## YPd$_6$Cu$_6$ (Immm)
r2SCAN results
states at the Fermi level per eV per atom of its element (Y 4d): 0.31
states at the Fermi level per eV per atom of its element (Pd 4d): 0.23
states at the Fermi level per eV per atom of its element (Cu 3d): 0.11

## AgSn$_2$Sb$_2$ (C2/m)
r²SCAN+rVV10 results
states at the Fermi level per eV per atom of its element (Ag 4d): 0.087
states at the Fermi level per eV per atom of its element (Sn 5s): 0.068
states at the Fermi level per eV per atom of its element (Sn 5p): 0.23
states at the Fermi level per eV per atom of its element (Sb 5s): 0.051
states at the Fermi level per eV per atom of its element (Sb 5p): 0.40

## Co$_4$IrGa$_5$ (P4/mmm)
r2SCAN results
states at the Fermi level per eV per atom of its element (Co 3d): 0.44
states at the Fermi level per eV per atom of its element (Ir 5d): 0.21
states at the Fermi level per eV per atom of its element (Ga 4s): 0.012
states at the Fermi level per eV per atom of its element (Ga 4p): 0.10

## LaMgAu4Zn2 (R-3m)
r2SCAN results
states at the Fermi level per eV per atom of its element (La 5d): 0.88
states at the Fermi level per eV per atom of its element (La 4f): 0.093
states at the Fermi level per eV per atom of its element (Au 5d): 0.059
states at the Fermi level per eV per atom of its element (Zn 3d): 0.005